With r²SCAN+rVV10, we obtain for RuFeP2 in Pmc21 a DOS near E_F (about ±0.4 eV) of 0.319 states/eV per atom, a DOS spin polarization near E_F of -42.58 % and a largest on-site spin moment of 0.483 Bohr magnetons. Calculations on a (110)-oriented La2AgCu surface in Pmc21, orthorhombic (3.7 Å thick layer) with DFT (r2SCAN) yield an average nearest-neighbor distance ⟨d_NN⟩ of 2.818 angstrom, a slab thickness between the outermost nuclei of 2.886 angstrom and a shortest nearest-neighbor distance of 2.691 angstrom. Calculations on LaCoIr in Imma, orthorhombic with vdW-DF-cx yield a calculated bandgap energy of 0.0 eV. Calculations on ordered Ba0.5Ca0.5Pd5 in Pmmm, orthorhombic with DFT (r2SCAN) yield an a of 4.409 angstrom, a lattice constant b of 5.414 angstrom and a unit-cell parameter c of 9.388 angstrom. Calculations on N substituting for O (site 1 of 4) in Ba2Ta5O9 in P4/mmm (1 in 18) with DFT-PBEsol yield a substitution energy E_sub of 1.7 eV. Calculations on the (11-20) surface of ScPt4Al3 in R-3m (6.4 Å film) with DFT-PBEsol yield a DOS near E_F (about ±0.2 eV) of 0.420 states/eV per atom. With PET-OMat-S (machine-learned potential), we obtain for CaPtGe in P213 a compression modulus of 68 GPa. Calculations on In on the Ge site (In(Ge)) in ordered RuGe0.25Si0.75 in P4/mmm, tetragonal (site fraction 1/4) with DFT (r2SCAN) yield a DOS near E_F (about ±0.4 eV) of 0.192 states/eV per atom.